Calculated properties

In the lab, Fe0.5Ni0.5 (alloy, Fm-3m) shows an ordered moment of 2.6 μB (for Fe, neutron diffraction and magnetometry). With PBEsol, we obtain for L10 FeNi (remark: not the ground state) a density of states within about 0.4 eV of the Fermi energy of 1.262 states/eV per atom and a largest on-site spin moment of 2.346 Bohr magnetons.

With r2SCAN+rVV10, we obtain for RuSn4 (space group P3121) a density of states within about 0.4 eV of the Fermi energy of 0.430 states/eV per atom.

With LDA, we obtain for rhombohedral Ti5GaInSb7 (space group R3m, no. 160) a density of states within about 0.4 eV of the Fermi energy of 0.889 states/eV per atom, a spin polarization near the Fermi level of -1.75 % and a largest on-site spin moment of 0.741 Bohr magnetons.

Calculations on cubic Cr5CuSe8 (space group F-43m, no. 216) ((001) in-plane biaxial strain of +2.4%, no out-of-plane cell relaxation) with r2SCAN-L yield a density of states within about 0.4 eV of the Fermi energy of 0.311 states/eV per atom, a spin polarization near the Fermi level of 87.81 % and a largest on-site spin moment of 3.500 Bohr magnetons.

Calculations on monoclinic YBa5C6 (space group C2/m, no. 12) (uniaxial strain ∥ [010]: -0.75%) with PBEsol yield a density of states within about 0.4 eV of the Fermi energy of 1.145 states/eV per atom, an energy difference ΔE with respect to the unstrained lattice of 0.150 meV atom⁻¹ and a uniaxial stress (tension positive) of -0.209 GPa.

Calculations on FeBiO4 (space group I41/a) (at 3 GPa) with HSE06 (remark: doubtful: the run may have ended in a false, metastable or unconverged electronic or spin state) yield a density of states within about 0.4 eV of the Fermi energy of 0.100 states/eV per atom, a spin polarization near the Fermi level of -38.06 % and a largest on-site spin moment of 3.087 Bohr magnetons.

Calculations on rhombohedral Ge3Sn4 (space group R3c, no. 161) with AM05 yield a density of states within about 0.4 eV of the Fermi energy of 0.426 states/eV per atom.

With PBEsol, we obtain for Hf7Co6 (space group R-3m) (on the lattice of Nb7Co6) a density of states within about 0.4 eV of the Fermi energy of 0.860 states/eV per atom.

With HSE06, we obtain for trigonal AlIn5N4P2 (space group P3m1, no. 156) a density of states within about 0.4 eV of the Fermi energy of 0.058 states/eV per atom.

Calculations on triclinic C12H4At4Se2S4 (space group P-1, no. 2) with r2SCAN+SOC yield a density of states within about 0.4 eV of the Fermi energy of 0.215 states/eV per atom.

With PBEsol, we obtain for Nb2AsP (space group Cm) (+1.5% uniaxial strain along [001]) a density of states within about 0.4 eV of the Fermi energy of 0.275 states/eV per atom, an energy difference ΔE with respect to the unstrained lattice of 2.400 meV atom⁻¹ and a uniaxial stress (tension positive) of 3.207 GPa.

With mBEEF, we obtain for MgPt2Ni (space group P4/mmm) (spins ferromagnetic) a density of states within about 0.4 eV of the Fermi energy of 0.597 states/eV per atom, a spin polarization near the Fermi level of -35.73 % and a largest on-site spin moment of 0.919 Bohr magnetons.

With PBEsol, we obtain for monoclinic Nb2V9 (space group C2/m, no. 12) a density of states within about 0.4 eV of the Fermi energy of 1.565 states/eV per atom.

With HSE06, we obtain for orthorhombic Pd4Nb3Si4 (space group Immm, no. 71) a density of states within about 0.4 eV of the Fermi energy of 0.393 states/eV per atom.

With PBEsol, we obtain for tetragonal ZnNi9Sb2 (space group I4/mmm, no. 139) (ordered, space group I4/mmm, 67% unlike pairs) a density of states within about 0.4 eV of the Fermi energy of 0.883 states/eV per atom, a G_VRH of 86.33 GPa, a Young's modulus E in the Hill approximation of 226.0 GPa, a maximum zone-centre vibrational frequency of the computational cell of 290.4 cm⁻¹, a ΔE relative to the P4/mmm configuration of 2.345 meV atom⁻¹ and a Poisson's ratio (Voigt–Reuss–Hill average) of 0.309.

Calculations on Ge2Si3C2 (space group R3m) (at 3 GPa) with LDA yield a density of states within about 0.4 eV of the Fermi energy of 0.153 states/eV per atom.

With PBEsol, we obtain for α-Ti3C2Si (sheared by +2.25% between the [11-20] and [0001] axes) a density of states within about 0.4 eV of the Fermi energy of 0.302 states/eV per atom, an energy difference ΔE with respect to the unstrained lattice of 2.939 meV atom⁻¹ and a τ of 3.629 GPa.

Calculations on triclinic C4N5S3 (space group P-1, no. 2) (ε_biax = +2% in the (100) plane) with r2SCAN yield a density of states within about 0.4 eV of the Fermi energy of 0.179 states/eV per atom.

With PBEsol, we obtain for monoclinic AgCd3Sc8 (space group C2/m, no. 12) (sheared by +3.38% between the [010] and [100] axes) a density of states within about 0.4 eV of the Fermi energy of 1.380 states/eV per atom, an energy difference ΔE with respect to the unstrained lattice of 1.670 meV atom⁻¹ and a τ of 0.819 GPa.

Calculations on hexagonal Al3CuLiNiY3 (space group P-62c, no. 190) with AM05 yield a density of states within about 0.4 eV of the Fermi energy of 0.793 states/eV per atom.

Calculations on orthorhombic C3Te2 (space group Cmce, no. 64) (at p = 2 GPa) with vdW-DF yield a density of states within about 0.4 eV of the Fermi energy of 0.229 states/eV per atom.

Calculations on triclinic In12C2P3N (space group P1, no. 1) ((001) in-plane biaxial strain of +2.4%, no out-of-plane cell relaxation) with HSE03 yield a density of states within about 0.4 eV of the Fermi energy of 0.240 states/eV per atom.

With r2SCAN, we obtain for tetragonal RuIr5Ta2Si4 (space group I4/mmm, no. 139) a density of states within about 0.4 eV of the Fermi energy of 0.432 states/eV per atom.

With r2SCAN, we obtain for orthorhombic Sn4Mn4YLa2 (space group Immm, no. 71) (at p = 2 GPa) (remark: not the ground state) a density of states within about 0.4 eV of the Fermi energy of 0.700 states/eV per atom, a spin polarization near the Fermi level of -64.12 % and a largest on-site spin moment of 4.071 Bohr magnetons.